Task: estimate the PBE0-D3(BJ) result for the gas-phase reaction TaBr5 → TaBr4 + Br.
Answer: Ta-Br distance to the leaving ligand in the reactant 2.469 Å, total Wiberg-Mayer bond order to the leaving ligand 0.98, relaxed force constant of the bond that breaks 180 N/m, Bader charge on the leaving ligand in the reactant -0.49 e and electronic dissociation energy to unrelaxed fragments 368 kJ/mol